With r²SCAN+rVV10, we obtain for a free-standing (100) film of 4 cation layers cut from antipolar orthorhombic (Pbca) HfO2 (indexed on a 10.0 × 5.2 × 5.0 Å cell, bare) (remark: not checked against measurements; it may have no barrier to the lower form; only metastable; the k-mesh can miss a band edge) an Eea relative to the bulk conduction-band edge (mean of both sides) of 3.06 eV.

Calculations on a free-standing (110) film of 3 cation layers cut from cubic (Fm-3m) ZrO2 (bare, held to its symmetry) with r²SCAN+rVV10 (remark: not checked against measurements; keeps its phase only while its symmetry is held; the k-mesh can miss a band edge) yield an Eea relative to the bulk conduction-band edge (mean of both sides) of 1.74 eV.

With r²SCAN+rVV10, we obtain for an unsupported 8-cation-layer (110) slab cleaved from ferroelectric o-Hf0.5Zr0.5O2 (Pca21) (polar c axis, alternating Hf and Zr planes, 2×1 supercell, clean surfaces) (remark: not checked against measurements; the k-mesh can miss a band edge) an Eea relative to the bulk conduction-band edge (mean of both sides) of 1.57 eV.